Calculations on C-substituted O site in an a-Al2O3 stack with TiN(001) electrodes on both sides and 5.2 more O per square nanometre (at interface 1, 2.0 Å away from the last atomic plane of the electrode, bonded to 2×Al and 1×Ti, 8.6×10¹³ cm⁻²) with HSE (remark: one site in one model) yield a number of Bader electrons that the electrode gains from the defect of -0.19 and a Bader charge of the C atom of -1.68 e.
With r²SCAN, we obtain for Y replacing Hf in the Ti3AlC(001)/m-HfO2(001)/Ti3AlC(001) MIM stack (2.9 Å from the outer electrode plane, interface 1, nearest neighbours 6 O, 7.5×10¹³ per cm²) (remark: one site in one model) a number of Bader electrons that the electrode gains from the defect of -0.13, a length of the Y atom's shortest bond, to O of 2.16 Å and a Bader charge of the Y atom of 2.18 e.
With LAK, we obtain for an oxygen vacancy in an O-excess (6.2 nm⁻²) stack of amorphous Al2O3 between Mo(110) electrodes (within the amorphous Al2O3 layer, d = 3.9 Å from the electrode's outermost plane, interface 2, 3 Al neighbours, 8.9×10¹³ cm^-2) (remark: one site in one model) a number of Bader electrons that the electrode gains from the defect of 1.05.
Calculations on O_i in an amorphous-SiO2 stack bounded by W(110) electrodes, with 1.8 more O atoms per nm² (1.2 Å from the terminating plane of the electrode at interface 1, density per area 8.8×10¹³ cm⁻²) with r²SCAN (remark: one site in one model) yield a number of Bader electrons that the electrode gains from the defect of -1.08, a length of the O atom's shortest bond, to W of 1.99 Å and a Bader charge of the O atom of -1.17 e.